Calculated properties

crystal	system	theory	remark	result
clean W(110) surface	inhibitor layer of 1,3-diisopropylimidazol-2-ylidene (bound by IiPr → C9H15N2* + ½ H2), 1.48 nm² periodic slab model	rev-vdW-DF2//r2SCAN+rVV10	r2SCAN+rVV10 missed its lab check on layers' densities and losses	saturated surface coverage, with filling stopped when sites run out or the energy gain per further molecule is more than 2.0 eV below that of the first 1.3 molecules per nm²
amorphous Al2O3 with 7.2 OH per nm²	inhibitor layer of 2,2,6,6-tetramethyl-3,5-heptanedione (enol) (bound by Hthd + OH* → C11H19O2* + H2O), 1.11 nm² cell	rev-vdW-DF2//r2SCAN+rVV10	r2SCAN+rVV10 missed its lab check on layers' densities and losses; one patch of a glass that a learned potential made; the slab has a lower form	saturated surface coverage, with filling stopped when sites run out or the energy gain per further molecule is more than 1.0 eV below that of the first 1.8 molecules per nm²
methylated amorphous SiO2 (a model of SiOCH), with 2.8 Si-CH3 and 1.4 OH per nm²	inhibitor layer of benzotriazole (bound by benzotriazole + OH* → C6H4N3* + H2O), 1.45 nm² cell	optB88-vdW//r2SCAN+rVV10	r2SCAN+rVV10 missed its lab check on layers' densities and losses; another form might fill its gaps; one patch of a glass that a learned potential made; the full layer is unfavourable at 200 °C and 100 Pa; the slab may have a lower form; this layer may not form	saturated surface coverage, with filling stopped when sites run out or the energy gain per further molecule is more than 0.5 eV below that of the first 0.7 molecules per nm²
bare Mo(110)	inhibitor layer of FC6H4NH2 (bound by FC6H4NH2 → C6H5NF* + ½ H2), 1.54 nm² cell	r2SCAN+rVV10	this method missed its lab check on layers' densities and losses; the full layer is bonded otherwise than a lone molecule	saturated surface coverage, with filling stopped when sites run out or the energy gain per further molecule is more than 2.0 eV below that of the first 2.6 molecules per nm²
clean TiN (100) facet	inhibitor layer of hexanethiol (bound by HexSH → C6H13S* + ½ H2), 1.78 nm² periodic slab model	optB88-vdW//r2SCAN+rVV10	r2SCAN+rVV10 missed its lab check on layers' densities and losses	saturated surface coverage, with filling stopped when sites run out or the energy gain per further molecule is more than 0.9 eV below that of the first 5.6 molecules per nm²
clean Ru(0001) surface	inhibitor layer of pivalic acid (bound by tBuCOOH → C5H9O2* + ½ H2), 1.57 nm² periodic slab model	optB88-vdW//r2SCAN+rVV10	r2SCAN+rVV10 missed its lab check on layers' densities and losses	saturated surface coverage, with filling stopped when sites run out or the energy gain per further molecule is more than 1.3 eV below that of the first 3.8 molecules per nm²
clean Cu(111) surface	inhibitor layer of butanoic acid (bound by nPrCOOH → C4H7O2* + ½ H2), 1.48 nm² periodic slab model	optB88-vdW//r2SCAN+rVV10	r2SCAN+rVV10 missed its lab check on layers' densities and losses	saturated surface coverage, with filling stopped when sites run out or the energy gain per further molecule is more than 0.6 eV below that of the first 5.4 molecules per nm²
non-crystalline HfO2 with 6.7 surface OH groups per square nanometer	inhibitor layer of phenylphosphonic acid (bound by PhPO3H2 + OH* → PC6H5O3* + H* + H2O), 1.19 nm² periodic slab model	optB88-vdW//r2SCAN+rVV10	r2SCAN+rVV10 missed its lab check on layers' densities and losses; one patch of a glass that a learned potential made; the first product reacted further	saturated surface coverage, with filling stopped when sites run out or the energy gain per further molecule is more than 1.0 eV below that of the first 3.3 molecules per nm²